Computed values

- (1 0 0)-oriented tetragonal Ni3Pt4Fe surface (I4/mmm), 3.8 Å thick layer: PET-OMat-S (machine-learned potential) surface energy σ 2.1 J m⁻²
- (0 0 1)-oriented tetragonal Pd4W surface (I4/m), 9.6 Å thick layer: PET-OMat-S (machine-learned potential) surface energy σ 2.0 J m⁻²